Compound; Symmetry; Case; Theory; Remark; Result
Ni₂Ca₂O₅; P4/mmm, #123; (110)-plane biaxial strain: +1.2%; HSE06 hybrid DFT; -; cell volume per atom 11 Å^3/atom
LaTaO₄ (lanthanum tantalate); Pbca, #61; (001)-plane biaxial strain: -1.2%; HSE06 hybrid DFT; -; calculated electronic band gap 4.2 eV
MoTiCN; P4/mmm, #123; -; PET-OMAD-S (machine-learned potential); -; bulk elastic modulus 262 GPa
GaAu; P2₁/m, #11; -; r2SCAN meta-GGA; doubtful: it includes the strain energy of another functional's geometry; formation energy -0.2 eV per atom
In₃PdIrTi₃; P6̄, #174; -; SevenNet-l3i5 (machine-learned potential); -; formation energy -0.5 eV per atom
Ta3Nb2W3; Immm; -; DFT (PBEsol); -; density of states N(E) averaged over approximately E_F ± 0.2 eV 0.868 states/eV per atom
Cu₂HPTe₄; P1, #1; -; DFT (PBEsol); -; density of states N(E) averaged over approximately E_F ± 0.2 eV 0.094 states/eV per atom
InAuAg₂; P4/mmm, #123; -; r2SCAN meta-GGA; -; "theoretical density 11.91 g/cm3; mean nearest-neighbor separation 2.908 Å; a 4.112 Å; unit-cell edge length c 4.351 Å; avg. NN distance at the Ag site (12 neighbors) 2.965 Å"
In₈Cu₂AuPd; I4/mmm, #139; -; MS-PBEl; -; formation energy -0.2 eV per atom
PdS₂I₆; P1̄, #2; -; rev-vdW-DF2; -; "theoretical density 4.950 g/cm3; mean nearest-neighbor separation 2.481 Å; a 4.717 Å; b 7.345 Å; unit-cell edge length c 9.694 Å; average first-shell bond length around the I site 2.551 Å"
Mg₄Au₃; I4/mmm, #139; +3.6% (110) biaxial strain, out-of-plane dimension fixed; rMS-RPBEl; -; calculated electronic band gap 0.0 eV
Co6Al5Si; Cmmm; -; DFT (PBEsol); without LO-TO splitting; highest Γ-point phonon frequency 402 cm-1
ScInLi₂SSe₃; P1, #1; -; DFT-LDA; -; average electron effective mass 0.80 m_e
Zn₄CdMgO₆; P3m1, #156; -; SCAN; -; calculated lowest direct band-gap energy E_dir 0.675 eV
Co₇V₃; C2/m, #12; (100)-plane biaxial strain: +1%; DFT (PBEsol); -; cell volume per atom 11 Å^3/atom
Mg₅Eu; Cmmm, #65; -; DFT (PBEsol); not the ground state; formation energy 0.0 eV per atom